Crystal; Case; Method; Remark; k_t² [%]
wurtzite GaN with Zn on 16.7% of the cation sites and Ti on 16.7% of the cation sites; (0001) film at -2% biaxial strain, one quasi-random Ga32Zn8Ti8N48 cell; DFT-PBEsol; not checked against measurements; 0.8
wurtzite AlN with La on 33.3% of the cation sites; (0001) film at -1% biaxial strain, one quasi-random Al32La16N48 cell; DFT (LDA); the same calculation in r2SCAN+rVV10 missed its lab check; 3.4
wurtzite AlN co-doped with Mg (16.7% of cation sites) and Zr (16.7% of cation sites); (0001) film, -2% epitaxial strain, one Al32Mg8Zr8N48 SQS supercell; DFT-r2SCAN; the same calculation in r2SCAN+rVV10 missed its lab check; 9.2
wurtzite GaN with Li on 4.17% of the cation sites and Nb on 4.17% of the cation sites; stress-free, one quasi-random Ga44Li2Nb2N48 cell; DFT-PBEsol; not checked against measurements; 1.9
Be-doped wurtzite ZnO with Be on 8.33% of cation sites; (0001) film, 0% epitaxial strain, one Zn44Be4O48 SQS supercell; DFT-PBEsol; not checked against measurements; 6.4
Y-doped wurtzite GaN with Y on 25% of cation sites; cell and ions relaxed to zero stress, single Ga36Y12N48 SQS cell; DFT (LDA); not checked against measurements; 9.2
wurtzite AlN with La on 16.7% of the cation sites; stress-free, one quasi-random Al40La8N48 cell; DFT-r2SCAN; the same calculation in r2SCAN+rVV10 missed its lab check; 3.3
arsenic-substituted AlN in the wurtzite structure at an anion-site concentration of 8.33%; Al48N44As4 supercell, zero stress; DFT-HSE06; the same calculation in r2SCAN+rVV10 missed its lab check; 5.4
Fe-doped wurtzite AlN with Fe on 4.17% of cation sites; cell and ions relaxed to zero stress, single Al46Fe2N48 SQS cell; r2SCAN+rVV10; this method missed its lab check; 6.4
wurtzite AlN co-doped with Ca (16.7% of cation sites) and Zr (16.7% of cation sites); (0001) film, +3% epitaxial strain, one Al32Ca8Zr8N48 SQS supercell; DFT-PBEsol; the same calculation in r2SCAN+rVV10 missed its lab check; 27.7
Gd-doped wurtzite Ga0.75Sc0.25N with Gd on 2.08% of cation sites; cell and ions relaxed to zero stress, single Ga35Sc12GdN48 SQS cell; DFT-HSE06; not checked against measurements; 7.3
Y-doped wurtzite Al0.75Sc0.25N with Y on 12.5% of cation sites; cell and ions relaxed to zero stress, single Al30Sc12Y6N48 SQS cell; DFT (LDA); the same calculation in r2SCAN+rVV10 missed its lab check; 24.6
wurtzite AlN co-doped with Ca (8.33% of cation sites) and Hf (8.33% of cation sites); (0001) film, -1% epitaxial strain, one Al40Ca4Hf4N48 SQS supercell; r2SCAN+rVV10; this method missed its lab check; 7.0
wurtzite GaN co-doped with Mg (8.33% of cation sites) and Zr (8.33% of cation sites); (0001) film, -2% epitaxial strain, one Ga40Mg4Zr4N48 SQS supercell; DFT-PBEsol; not checked against measurements; 2.1
wurtzite GaN co-doped with Li (2.08% of cation sites) and Si (4.17% of cation sites); cell and ions relaxed to zero stress, single Ga45Si2LiN48 SQS cell; DFT-HSE06; not checked against measurements; 1.6
wurtzite GaN with compensating vacancies on 4.17% of the cation sites and compensating vacancies on 4.17% of the N sites; stress-free, Ga46N46 cell; DFT-r2SCAN; not checked against measurements; 0.8
B-doped wurtzite AlN with B on 4.17% of cation sites; (0001) film, -2% epitaxial strain, one Al46B2N48 SQS supercell; r2SCAN+rVV10; this method missed its lab check; 3.2
wurtzite GaN co-doped with Ca (16.7% of cation sites) and Sn (16.7% of cation sites); cell and ions relaxed to zero stress, single Ga32Ca8Sn8N48 SQS cell; DFT (LDA); "not checked against measurements; the gap is narrow, which makes responses unsure"; 4.4
wurtzite AlN co-doped with Ga (8.33% of cation sites) and La (8.33% of cation sites); cell and ions relaxed to zero stress, single Al40Ga4La4N48 SQS cell; DFT-PBEsol; the same calculation in r2SCAN+rVV10 missed its lab check; 7.0
wurtzite GaN with Mg on 16.7% of the cation sites and Si on 16.7% of the cation sites; (0001) film at -2% biaxial strain, one quasi-random Ga32Mg8Si8N48 cell; DFT (LDA); not checked against measurements; 1.3
wurtzite AlN co-doped with Ca (8.33% of cation sites) and Zr (8.33% of cation sites); (0001) film, -1% epitaxial strain, one Al40Ca4Zr4N48 SQS supercell; r2SCAN+rVV10; this method missed its lab check; 6.9
wurtzite AlN with Sc on 41.7% of the cation sites; stress-free, one quasi-random Al28Sc20N48 cell; DFT (LDA); "the same calculation in r2SCAN+rVV10 missed its lab check; functionals disagree widely"; 39.6
Yb-doped wurtzite AlN with Yb on 25% of cation sites; cell and ions relaxed to zero stress, single Al36Yb12N48 SQS cell; DFT-HSE06; the same calculation in r2SCAN+rVV10 missed its lab check; 13.2
Mg-doped wurtzite ZnO with Mg on 66.7% of cation sites; (0001) film, -3% epitaxial strain, one Mg32Zn16O48 SQS supercell; DFT-r2SCAN; not checked against measurements; 7.9